{"formula": "hexagonal niobium chromium aluminum carbide (NbCr2AlC2)", "sg": "No. 194", "xc": "r2SCAN", "V/N [Å³ per atom]": 11.8}
{"formula": "monoclinic copper tungsten selenide (Cu4WSe5)", "sg": "No. 8", "xc": "r2SCAN+rVV10", "V/N [Å³ per atom]": 20.8}
{"formula": "tetragonal lithium manganese carbide (LiMnC)", "sg": "No. 129", "xc": "PBEsol", "V/N [Å³ per atom]": 10.1}
{"formula": "Sr2MoO5", "sg": "P4mm", "xc": "r2SCAN", "V/N [Å³ per atom]": 16.2}
{"formula": "tetragonal V3AlBi intermetallic", "sg": "No. 139", "xc": "r2SCAN+rVV10", "V/N [Å³ per atom]": 17.2}
{"formula": "monoclinic Fe2OCl4", "sg": "No. 12", "xc": "r2SCAN+U+rVV10", "V/N [Å³ per atom]": 21.4}
{"formula": "tetragonal LiBe4H5(BH4)4", "sg": "No. 81", "xc": "r2SCAN", "V/N [Å³ per atom]": 10.7}
{"formula": "orthorhombic BeP2S6", "sg": "No. 43", "xc": "r2SCAN", "V/N [Å³ per atom]": 21.1}